Q: What does DFT-PBEsol give for RuRh4 in I4/m, No. 87 (remark: without LO-TO splitting)?
A: The top optical phonon is 218 cm-1.